[r2SCAN on HSE06 geometries] diamond-cubic germanium (No. 227), point defect Mn_i, at the measured lattice, charge +1, spin 2, about C3v symmetry, nucleus: Ge with 4 Ge at 2.45 Å, 4.91 Å from the atom with the most spin (remark: the isotropic part lacks core polarization): isotropic ⁷³Ge hyperfine coupling a = 4.46 MHz, axial ⁷³Ge hyperfine coupling b (A∥ = a + 2b) = -0.11 MHz